Computed values

Formula & Symmetry & System & Functional & Surface energy γ [J m-2] \\
\hline
delta-WN & P-6m2 & (10-11) surface & r2SCAN & 1.57 \\
CdZn2O3 & Cmc21 & (310) surface & r2SCAN & 1.03 \\